Calculated properties

compound, case, method, remark, isotropic ²⁷Al hyperfine coupling a [MHz], axial ²⁷Al hyperfine coupling b (A∥ = a + 2b) [MHz]
wurtzite AlN, "Hf_Al-Zn_Al complex, charge -1, spin 1/2, about Cs symmetry, nucleus: Al with 4 N at 1.87 to 1.91 Å, 3.26 Å from the atom with the most spin", DD-PBE0 on HSE06 geometries, the isotropic part lacks core polarization, 36.5, 1.85